Simulation summary

GaAlAs2 (P-4m2) with Te on 6.25% of the As sites (1.4×10²¹ cm⁻³), ordered alloy, periodic array of neutral dopants, at the undoped r2SCAN lattice, no spin-orbit coupling | TASK on r2SCAN geometries (remark: the same calculation in HSE06 missed its lab check) | m_opt,∥c (undoped host, RBA, matched electron concentration) 0.422 mₑ | m_opt,⊥c (undoped host, RBA, matched electron concentration) 0.364 mₑ
heavily magnesium-doped GaAlAs₂ (P-4m2) with 12.5% gallium-site substitution (1.4×10²¹ cm⁻³), neutral dopants arranged periodically in an ordered alloy, fixed undoped r2SCAN cell, without spin-orbit interaction | TASK on r2SCAN geometries (remark: the same calculation in HSE06 missed its lab check) | Drude optical mass parallel to c for the rigid valence bands of the undoped host with the same number of holes 0.503 mₑ | conductivity effective mass perpendicular to c for the undoped host with rigid bands at the same hole concentration 0.503 mₑ
anatase TiO₂:Cl (I41/amd) with Cl_O on 0.781% of O sites, 4.6×10²⁰ cm⁻³, periodic neutral doping, host r2SCAN lattice, single mirror plane at the site, without spin-orbit coupling | TASK on r2SCAN geometries (remark: the same calculation in HSE06 missed its lab check; another form is close in energy, and other methods may prefer it) | m_opt,∥c (undoped host, RBA, matched electron concentration) 5.26 mₑ | m_opt,⊥c (undoped host, RBA, matched electron concentration) 0.570 mₑ
2H-stacked WSe₂ (P63/mmc) in which phosphorus substitutes for 2.08% of the selenium atoms (impurity density 6.7×10²⁰ cm⁻³), layered bulk, neutral dopants in a periodic supercell, undoped r2SCAN+rVV10 lattice parameters, without SOC | LAK on r2SCAN+rVV10 geometries (remark: the same calculation in HSE06 missed its lab check) | Drude optical mass parallel to c for the rigid valence bands of the undoped host with the same number of holes 1.14 mₑ | conductivity effective mass perpendicular to c for the undoped host with rigid bands at the same hole concentration 0.730 mₑ